{"formula": "barium diuranate (BaU2O7)", "sg": "I41/amd, #141", "xc": "DFT-r2SCAN", "effective mass of electrons [m_0]": 15.00}
{"formula": "Zn2In", "sg": "P63/mmc, #194", "xc": "DFT-r2SCAN", "Im ε_inter at ħω = 3 eV": 6.3, "Im ε_inter at ħω = 5 eV": 1.1}
{"formula": "Ti3VRu2", "sg": "P4/mmm, #123", "xc": "DFT-r2SCAN", "remark": "metallic, and in good metals electrons carry most of the heat", "B/G": 1.82, "longitudinal elastic wave velocity (vl) [km s⁻¹]": 6.45, "vt [km s⁻¹]": 3.63, "Debye-averaged speed of sound [km s⁻¹]": 4.04, "Debye temperature θD [K]": 489, "κL,min [W m-1 K-1]": 1.3}
{"formula": "CuCo5Se8", "sg": "F-43m, #216", "xc": "DFT-HSE06", "calculated band gap Eg [eV]": 0.00}
{"formula": "Ca4GeN4", "sg": "P-1, #2", "xc": "DFT-r2SCAN", "E_hull [meV/atom]": 16, "atomization energy per atom [eV/atom]": 4.46, "density ρ [g/cm³]": 3.51}
{"formula": "LiBaBiS3", "sg": "Pnma, #62", "xc": "DFT-r2SCAN", "abs(CQ) for Ba [MHz]": 7.70, "highest Ba NQR frequency [MHz]": 3.85, "Vzz at the Bi nucleus [×10²¹ V/m²]": 3.30, "EFG asymmetry (Bi)": 0.98, "abs(CQ) for Bi [MHz]": 33.7, "highest Bi NQR frequency [MHz]": 5.15}
{"formula": "Sr3BiGaO6", "sg": "P21/c", "xc": "DFT-r2SCAN", "abs(CQ) for Ga [MHz]": 35.3, "highest Ga NQR frequency [MHz]": 17.7}
{"formula": "NaTl2Sc3F12", "sg": "R-3m, #166", "xc": "DFT-r2SCAN", "Vzz at the Sc nucleus [×10²¹ V/m²]": -3.24, "EFG asymmetry (Sc)": 0.11, "abs(CQ) for Sc [MHz]": 17.2, "highest Sc NQR frequency [MHz]": 3.68}